Within RPBE//rev-vdW-DF2, the reaction Ru(chd)(CO)3* → Ru(CO)3* + chd* on Ru/Si-terminated CsCl-type RuSi(110) (chd: 1,3-cyclohexadiene) (remark: the path may rise further; only an estimate, as no saddle converged; the reactant is unbound in this method, so this means little) is found to have a forward barrier E_a,fwd, referenced to the adsorbed reactant of 0.60 eV.

Within HSEsol, C on Si's site next to interstitial Cu in α-quartz SiO2 (space group P3221) (in its lowest form at each charge) (remark: not checked against measurements) is found to have a relaxation volume of the defect with charge 0 of 28.4 Å^3.